Computed values

| crystal | case | theory | remark | result |
|---|---|---|---|---|
| F-43m phase of BAs with Si-for-B substitution at 3.12% of the B positions (doping level 1.1×10²¹ cm⁻³) | periodic array of neutral dopants, at the undoped r2SCAN lattice | r²SCAN | not checked against measurements | mean linear lattice strain if the cell were freed 0.498 %; linear lattice strain per dopant density 4.36 Å³; theoretical change in the band gap from the dopants' lattice strain alone 0.016 eV |
| (0001) face of beta-Si3N4 carrying 6.0 NH2 sites and 6.0 NH sites per nm² | band of the symmetric N-H stretch of weakly hydrogen-bonded NH2 bonded to Hf and Si (2 modes per cell) at the reacting site after the step N-HfCl3* + N2H4 → N-HfCl2(NHNH2)* + HCl (earlier: HfCl4 binds at N-H and loses Cl as HCl), 1.5 nm² cell | GGA-PBEsol | not checked against measurements; the product may have lower forms; rough, from few k-points | infrared intensity (per cell, summed over both in-plane directions) 330 km/mol |
| reaction Ir(cod)(Cp)* → Ir(Cp)* + cod* on Ir(111) precovered with 5.6 NH per nm² | 1.61 nm² cell, cod: 1,5-cyclooctadiene | harmonic transition-state theory on r2SCAN+rVV10//rev-vdW-DF2 | the same calculation in rev-vdW-DF2 missed its lab check on clean surfaces' barriers; the layer has a lower arrangement that the search missed; the search may have missed a lower arrangement of the layer; DFT didn't follow the whole path; may be too fast, as any rise to the separated fragments isn't counted | log10 of the forward rate constant in s⁻¹ (200 °C) -10.6; log10 of the forward rate constant in s⁻¹ (300 °C) -6.3; log10 of the forward rate constant in s⁻¹ (400 °C) -3.3; log10 of the reaction probability per collision from the gas (300 °C, if the layer doesn't block it) -13.5 |
| amorphous In-Ga-Zn oxide (In:Ga:Zn = 5:1:3) | O atom (bonded to 3 In and 1 Zn at 1.91 to 2.38 Å), defect-free, quenched sample 5 | HSE06 on r2SCAN geometries | such values missed their lab check; a learned potential made the glass | quadrupole coupling C_Q of ¹⁷O 1.98 MHz |